Simulation summary

Zr2TiPdTe8, neutral Te vacancy (site 6 of 8) in a sheet, 36-atom cell, from the pure elements by r²SCAN => E_form 2.17 eV